| formula | space group | functional | total-energy difference E − E_P4mm [meV atom⁻¹] |
|---|---|---|---|
| rhombohedral BaTiO$_{3}$ | R3m | DFT-PBE | -2.50 |